Ir growth on Ir(111) by thermal ALD with alternating pulses of Ir(C2H4)2(acac) and Si2H6 (doses: 10 Pa for 2 s then 100 Pa for 10 s, with 5 s purges, acac: acetylacetonate) was studied in a mean-field microkinetic model on optB88-vdW//rev-vdW-DF2 (worse than guessing on published processes) (remark: this model missed its lab check; the model has no sink for the precursor's carbon, so any that stays limits growth; no growth of Ir, with solid SiC favoured; that may be false, as this functional puts deposition too far uphill), where its net Ir gain per ALD cycle at a substrate temperature of 200 °C equals 0.00 atoms/nm². A gallium-on-aluminum substitution in alpha-aluminium oxide (charge +1, spin 1/2, about C1 symmetry, nucleus: O with 4 Al at 1.89 to 2.08 Å, 2.4 Å from the atom with the most spin) was studied in DD-PBE0 on HSE06 geometries, where its a_iso(¹⁷O) equals -38.8 MHz, its anisotropic ¹⁷O hyperfine coupling constant b (A∥ = a + 2b) equals -46.8 MHz, its quadrupolar coupling constant χ of oxygen-17 equals -3.25 MHz and its atomic spin population (Voronoi partitioning) equals 0.275 electrons. Within PBEsol ΔSCF on HSE06 geometries, a Hf atom (bonded to 5 O at 1.94 to 2.19 Å and 1 F at 2.33 Å; bonded to the added F; 1.4 Å into the amorphous HfO2 from the interface) at an O vacancy with added F (charge +1; 0.1 Å into the amorphous HfO2 from the interface) in a stack of amorphous SiO2 capped with amorphous HfO2 (remark: atoms' shifts narrowly missed their lab check; one small model of the interface; the frozen core made Hf's shifts 21% too large in test molecules) is found to have a defect-induced shift in the Hf 4f binding energy of the same atom of 0.49 eV, a Hf 4f core-level shift in the initial-state approximation, with respect to the same atom in the absence of the defect of 0.49 eV and a Hf 4f chemical shift due to final-state effects, relative to the same atom in the defect-free system of 0.00 eV. An O atom (bonded to 1 In and 3 Zn; 3.40 Å from the defect) at interstitial H (charge -1; as H on metal; nearest metals Zn at 1.6 Å, Zn at 1.8 Å, Zn at 1.8 Å, Zn at 2.5 Å and Zn at 3.3 Å) in amorphous In-Zn oxide (In:Zn = 1:3) was studied in LAK on r²SCAN geometries (remark: such values missed their lab check; a learned potential made the glass; usually not the lowest form at this charge), where its ¹⁷O quadrupolar coupling constant C_Q equals 2.59 MHz.